First-principles data

| formula | space group | system | theory | remark | result |
|---|---|---|---|---|---|
| trimolybdenum silicide (Mo3Si) | #223 | N bound to the Mo vacancy, N coordination: 1 Si + 3 Mo | RPBE on rescaled r²SCAN geometries | not checked against measurements | vacancy trapping energy of interstitial nitrogen neglecting zero-point energy (positive when trapping is favorable) 1.64 eV; N–vacancy binding energy (relative to interstitial N, positive for attraction, with r2SCAN ZPE correction) 1.67 eV |
| nickel disilicide (NiSi2) | #225 | N bound to the Si vacancy, N coordination: 3 Si + 1 Ni | RPBE on rescaled r²SCAN geometries | not checked against measurements | vacancy trapping energy of interstitial nitrogen neglecting zero-point energy (positive when trapping is favorable) 0.25 eV; N–vacancy binding energy (relative to interstitial N, positive for attraction, with r2SCAN ZPE correction) 0.25 eV |
| Ta2AlC | #194 | N bound to the C vacancy, N at a site neighboring 6 Ta | DFT (r2SCAN) | not checked against measurements | vacancy trapping energy of interstitial nitrogen neglecting zero-point energy (positive when trapping is favorable) 0.98 eV; vacancy trapping energy of interstitial nitrogen with zero-point correction (positive when trapping is favorable) 0.99 eV |